Simulation summary

DFT-r2SCAN predicts that PdSnSe2 in Pbcm has a shear modulus of 20 GPa and a modulus of elasticity of 54 GPa. DFT-HSE06 gives La3AgSiS7 in P63 a computed VBM–CBM gap of 2.77 eV.